With r2SCAN0, we obtain for Al2Se3 (space group Cm) a calculated E_gap of 3.07 eV. In experiments on Al2Se3 (defect wurtzite, P63mc), the band gap is 3.1 eV (300 K).